DFT results

## tetragonal Pb₅STe₄ (space group I4/mmm), +2% biaxial strain in the (001) plane
MACE-MPA-0 (machine-learned potential) results
energy relative to the unstrained cell: 7.730 meV/atom
mean in-plane stress, positive in tension: 1.734 GPa

## rhombohedral Y₃Pd₄ (space group R3̄), +4.5% uniaxial strain along [0001], other dimensions held
MEAM (force field) results
energy relative to the unstrained cell: 23.78 meV/atom
uniaxial stress, positive in tension: 7.866 GPa

## trigonal Ge₃Si₅ (space group P3m1), -2% biaxial strain in the (0001) plane
PBE+rVV10L results
energy relative to the unstrained cell: 11.37 meV/atom
mean in-plane stress, positive in tension: -4.315 GPa

## cubic La₄Al₃FeO₁₂ (space group Im3̄m), +1.2% biaxial strain in the (001) plane
r²SCAN results
remark: doubtful
energy relative to the unstrained cell: -45.35 meV/atom
mean in-plane stress, positive in tension: 1.634 GPa

## orthorhombic NbPO₅, +1% uniaxial strain along [100]
PET-OMat-S+D3(BJ) (machine-learned potential) results
energy relative to the unstrained cell: 0.762 meV/atom
uniaxial stress, positive in tension: 1.648 GPa

## orthorhombic Ga₃AlN₄ (space group Amm2), -1% uniaxial strain along [010]
MACE-MPA-0 (machine-learned potential) results
energy relative to the unstrained cell: 0.928 meV/atom
uniaxial stress, positive in tension: -2.616 GPa

## TaMo5N6 (space group C2/m), -1.2% uniaxial strain along [010]
PET-MAD-S 1.6 (machine-learned potential) results
energy relative to the unstrained cell: 1.556 meV/atom
uniaxial stress, positive in tension: -3.997 GPa

## trigonal Cd₄SeTe₃ (space group P3m1), -1% biaxial strain in the (0001) plane
bond-order (force field) results
energy relative to the unstrained cell: 1.513 meV/atom
mean in-plane stress, positive in tension: -0.759 GPa